Mg4Mn4Si3Ge (I4mm), +0.5% uniaxial strain along [110]
functional: r²SCAN
remark: not the ground state; doubtful: the cells may be in different spin or electronic states, so their differences needn't come from the stated change
volume per atom: 16 A^3/atom

Rb2LiIrCl6 (I4/m)
functional: GGA-PBEsol
volume per atom: 24 A^3/atom

lanthanum tungsten nitride (P21/m)
functional: MS0
volume per atom: 17 A^3/atom

Be2Zn3Se5 (R3m)
functional: GGA-PBEsol
volume per atom: 20 A^3/atom